Formula, System, Theory, Remark, Result
gaseous MeC≡CMe, name: 2-butyne, G0W0@ωB97X-D3(BJ)//ωB97X-D3(BJ), not checked against measurements, "negative of the energy of occupied level 6 relative to vacuum, counted from the highest, degenerate levels grouped 22.0 eV; negative of the energy of occupied level 7 relative to vacuum, counted from the highest, degenerate levels grouped 24.0 eV; negative of the energy of occupied level 8 relative to vacuum, counted from the highest, degenerate levels grouped 25.0 eV"
gaseous CF2=C=CF2, name: tetrafluoroallene, G0W0@ωB97X-D3(BJ)//ωB97X-D3(BJ), not checked against measurements, "negative of the energy of occupied level 6 relative to vacuum, counted from the highest, degenerate levels grouped 20.3 eV; negative of the energy of occupied level 7 relative to vacuum, counted from the highest, degenerate levels grouped 20.9 eV; negative of the energy of occupied level 8 relative to vacuum, counted from the highest, degenerate levels grouped 21.9 eV; negative of the energy of occupied level 9 relative to vacuum, counted from the highest, degenerate levels grouped 24.3 eV; negative of the energy of occupied level 10 relative to vacuum, counted from the highest, degenerate levels grouped 26.4 eV; negative of the energy of occupied level 11 relative to vacuum, counted from the highest, degenerate levels grouped 38.8 eV"